DFT (r2SCAN) predicts that rutile niobium(IV) oxide [P4$_{2}$/mnm] has a photon-energy span of the optically clear window above the lowest-lying plasmon mode of 0.73 eV, a spectral width of the hyperbolic region of 1.32 eV, a chroma in the L*a*b* color space of 3, a L* colour parameter of 64, a red–green coordinate a* of 0.00 and a CIE 1976 colour parameter b* of 3.

DFT (r2SCAN) predicts that CuAlSi2As4 [P-42c] has a ρ$_{calc}$ of 4.40 g cm⁻³, an E$_{hull}$ (compound itself excluded from the hull) of 12 meV atom⁻¹ and a cohesive energy of 3.77 eV atom⁻¹.